crystal, symmetry, system, method, remark, specific surface energy [J m⁻²]
orthorhombic Ca2ZrS4, Pbam, "(010) face, S-terminated, with Ca beneath", r2SCAN, -, 0.71
triclinic Ba2NdMoO6, P-1, "(010) face, terminated by half a plane of Nd, with BaO2 beneath", r2SCAN+U, "The ionisation energy lies outside the usual range, so it may be wrong", 1.21
tetragonal La2O2Te, I4/mmm, "(101) face, terminated by half a plane of Te, with O beneath", r2SCAN, -, 0.86
rhombohedral MnPdF6, R-3, "(10-11) face, terminated by half a plane of Mn, with F beneath", r2SCAN+U, -, 0.79
orthorhombic NbAu, Cmme, "(110) face, terminated by half a plane of NbAu, with NbAu beneath", r2SCAN, -, 1.79
orthorhombic GdPS, Pnma, "(101) face, Gd-terminated, with Gd and S beneath", r2SCAN, -, 0.69
monoclinic La3Ge3Cl2, C2/m, "(010) face, La3Ge3Cl2-terminated, with La3Ge3Cl2 beneath", r2SCAN+rVV10, -, 1.24
BaCu(SeO3)2, C2/c, "(100) surface, ending in O over Se", r2SCAN, -, 0.19
orthorhombic EuSn, Cmcm, "(001) face, terminated by half a plane of EuSn, with EuSn beneath", r2SCAN, -, 0.82
KH2PO2, C2/c, "(110) surface, ending in H over HPO", r2SCAN, -, 0.13
hexagonal Pd3B, P6_322, "(10-10) face, terminated by half a plane of Pd, with Pd2B beneath", r2SCAN, -, 1.70
wolframite-type MnMoO4, -, "(110) face, terminated by 2 O, with MnMo beneath", r2SCAN+U, -, 0.68